First-principles data

hydrogen adatom on molybdenum (100); DFT-PBEsol; shortest interatomic distance to Mo at the top of the lowest hopping barrier: 2.01 Å; height above the topmost atom of the clean surface at the saddle point of the lowest-barrier hop: 0.58 Å; Bader charge at the saddle point for the most favorable hop: -0.43 e; unsigned Hirshfeld spin moment of the adatom in the transition state for the easiest hop: 0.00 μ_B